First-principles data

Calculations on BaMgAu4Zn2 (space group R-3m) with r2SCAN yield a Ba 5d partial density of states at the Fermi level per eV per Ba atom of 0.64, an Au 5d partial density of states at the Fermi level per eV per Au atom of 0.058 and a Zn 3d partial density of states at the Fermi level per eV per Zn atom of 0.005. Calculations on Sr2IrCu3Ge4 (space group P-4m2) with r2SCAN yield a V_zz at the Sr nucleus of -1.07 ×10²¹ V/m², a Sr-site field-gradient asymmetry parameter of 0.97, an absolute value of the nuclear quadrupole coupling constant of strontium of 7.88 MHz and a highest pure quadrupole resonance frequency of strontium of 1.21 MHz.